First-principles data

According to r²SCAN, the (010) surface plane of Cu2NiO3 [Pmmn] (thickness t = 14.0 Å) (remark: not the ground state) has a magnetic moment per atom of 0.49 μB/atom. At the HSE06 level, neutral Rh(Ni) in TaRhNi4 [F-43m] (24-atom supercell) shows a density of electronic states g(E) within roughly 0.4 eV on either side of the Fermi level of 0.592 states/eV per atom. At the r2SCAN+D3(BJ)-ATM level, the (001) surface plane of Y2SnTe4 [C2/m] (thickness t = 13.5 Å) shows an IP of 5.16 eV. At the BEEF-vdW level, a neutral Pd-on-Pt antisite in MgPt2Pd8 [P-1] (33-atom cell) shows a density of electronic states g(E) within roughly 0.4 eV on either side of the Fermi level of 1.312 states/eV per atom. According to PBEsol, CaZnPtGe2 [I-4m2] has a density of electronic states g(E) within roughly 0.4 eV on either side of the Fermi level of 0.335 states/eV per atom. At the PBEsol level, the (11-20) surface plane of Mg2Cd2S3Te [R3m] (thickness t = 4.2 Å) shows a calculated energy gap of 2.44 eV. At the TM level, the (10-10) surface plane of KRhTe2 [P-3m1] (thickness t = 14.1 Å) shows a calculated energy gap of 0.34 eV. According to PBEsol, a neutral H interstitial in Fr3As [P63/mmc] (24-atom cell, from the pure elements) has a formation energy E_f of 0.22 eV. At the LDA level, LiCuRuBr6 [R3] shows a magnetic moment per atom of 0.21 μB/atom. According to HSEsol, neutral Pb(Ca) in a sheet of Ca2PbBr6 (27-atom supercell) has an IP of 7.70 eV. According to PBEsol, V5Ru [Cmmm] (remark: doubtful: two programs disagree under PBEsol) has a reflectance (589 nm) of 56.44 %, a refractive index at a wavelength of 589 nm of 3.392, an Im(ñ) at 589 nm of 3.444, a refractive index at a wavelength of 193 nm of 0.996 and an Im(ñ) at 193 nm of 2.297. According to PBEsol, the (100) surface plane of RhCo5Ni2 [Pmmn] (thickness t = 10.1 Å) has a surface energy σ of 2.46 J m-2. According to HSE06, Ge substituting for As in AsOF [Cc] (1 in 12) has a calculated widest band gap in the vicinity of the Fermi level of 2.551 eV, a calculated electronic gap between occupied and empty levels of 2.460 eV and a net spin magnetization integrated over the cell of 1 Bohr magnetons. At the optB86b-vdW level, the (001) surface plane of ordered Sn0.5Ge0.25Si0.25 [P2_1/m] (20.9-Å-thick slab passivated with hydrogen) shows a CBM depth below vacuum of 4.33 eV. At the HSE06 level, the (001) surface plane of Pt4Cu5 [I4/mmm] (thickness t = 5.7 Å) (remark: doubtful: it includes the strain energy of another functional's geometry) shows a surface energy σ of 1.80 J m-2. According to HSE06, the (100) surface plane of TlHF2 [I4/mcm] (thickness t = 14.6 Å) has a CBM depth below vacuum of 2.83 eV.